Simulation summary

formula; symmetry; method; volume-normalised absorption cross-section of a small spherical particle in water over 400–700 nm [μm²/μm³]; volume-normalised absorption cross-section of a small spherical particle in water over 700–1350 nm [μm²/μm³]
Ba4Bi3FeO12; Im-3m; r²SCAN+U; 12; 8.0
tetragonal Rh2CrMo; I4/mmm; r²SCAN; 6.8; 3.1
orthorhombic Ga2NiMgLa; Imm2; r²SCAN; 17; 6.3
Nb3Ru4Cu; I4/mmm; r²SCAN; 6.6; 2.1
Sr2Cu4GaSn3; P-4m2; r²SCAN; 27; 5.3
trigonal ordered Hf0.25Zr0.75Sb; P3m1; r²SCAN; 15; 6.1
monoclinic CoLa3C4; C2/m; r²SCAN; 22; 6.4
tetragonal Sn4ZnPd3La2; P-4m2; r²SCAN; 19; 7.7